Simulation summary

Sc2AgTiN4 [P-6m2] by DFT (PBEsol) → unit-cell parameter a 3.578 Å, cell length c 9.202 Å
CuSnO2 [P4mm] by PBE+D3(BJ) → unit-cell parameter a 3.847 Å, cell length c 4.133 Å, density ρ 5.816 g/cm³, average distance from each atom to its closest neighbor 2.032 Å, mean interlayer d-spacing 4.133 Å
Hf2RuNi [P4/mmm] by DFT (PBE) → unit-cell parameter a 3.212 Å, cell length c 6.428 Å, density ρ 12.94 g/cm³, average distance from each atom to its closest neighbor 2.775 Å, smallest interatomic separation 2.767 Å
Pb5Sn2S4Se3 [Imm2] by DFT (r2SCAN) → unit-cell parameter a 4.241 Å, b-axis length 6.027 Å, cell length c 30.09 Å
RbFe2As2 [I4/mmm], Sr dopant on a Rb site, 1 in 5 by DFT (PBEsol) → unit-cell parameter a 3.735 Å, cell length c 13.81 Å, ⟨d_NN⟩ (dopant site, 20-fold coordination) 3.672 Å, relative variation of the volume per atom -2.795 %
ordered Ta0.75Nb0.25N [Cmm2], S dopant on a N site (next to 2 Nb and 4 Ta), 12.5% S by DFT (PBE) → unit-cell parameter a 5.888 Å, b-axis length 6.012 Å, cell length c 5.202 Å, ⟨d_NN⟩ (dopant site, 6-fold coordination) 2.352 Å, relative variation of the volume per atom 5.329 %
HfNbTi2O8 [Cmm2] by DFT (PBEsol) → unit-cell parameter a 6.623 Å, b-axis length 6.696 Å, cell length c 6.083 Å
rutile SnO2 [P42/mnm], Ge substituting for Sn, 1 in 8 by DFT (r2SCAN) → unit-cell parameter a 4.727 Å, cell length c 3.166 Å, ⟨d_NN⟩ (dopant site, 6-fold coordination) 1.938 Å, relative variation of the volume per atom -2.914 %
KLaSn2O6 [P4/mmm] by DFT (PBE) → unit-cell parameter a 4.095 Å, cell length c 8.260 Å, density ρ 6.132 g/cm³, average distance from each atom to its closest neighbor 2.209 Å, mean separation ⟨d⟩ between tin and its 6 closest neighbors 2.069 Å
ordered Ni2Ge0.5Si0.5 [Pmn2_1] by DFT (PBEsol) → unit-cell parameter a 3.732 Å, b-axis length 5.007 Å, cell length c 7.092 Å
ordered AlSb0.75As0.25 [P-43m], Si dopant on a Sb site, 1 in 12 by DFT (PBEsol) → unit-cell parameter a 6.015 Å, ⟨d_NN⟩ (dopant site, 4-fold coordination) 2.441 Å, relative variation of the volume per atom -1.571 %
InF3 [R-3c] by DFT (r2SCAN) → unit-cell parameter a 5.256 Å, cell length c 14.70 Å; vs lab value: a = 5.419, c = 14.43 Å (VF3 type)
Li2IrGa [F-43m] by DFT (r2SCAN) → unit-cell parameter a 5.934 Å
Sr2TiMnO6 [Fm-3m], N dopant on an O site, 1 in 24 by DFT (LDA) (remark: not the ground state) → unit-cell parameter a 7.598 Å, ⟨d_NN⟩ (dopant site, 2-fold coordination) 1.866 Å, relative variation of the volume per atom 0.252 %
potassium niobate [Amm2], under -1% of biaxial strain in the (100) plane by DFT (PBEsol) → unit-cell parameter a 3.982 Å, b-axis length 5.625 Å, cell length c 5.641 Å; vs lab value: KNbO3 (perovskite, Amm2): a = 4.007 Å (on the paper's own axes)
AgIn [P-6m2] by DFT (PBE) → unit-cell parameter a 3.260 Å, cell length c 4.655 Å, density ρ 8.629 g/cm³, average distance from each atom to its closest neighbor 2.994 Å, mean separation ⟨d⟩ between indium and its 12 closest neighbors 3.127 Å